Computed values

When Pb3Zn2STe4 (space group Cm) is calculated with r2SCAN, the calculated min. direct gap is 1.141 eV.
We ran HSE06 on MgAu2ZnAl (space group P3m1) (remark: without LO-TO splitting) and found that its highest optical phonon frequency at Γ is 309 cm⁻¹.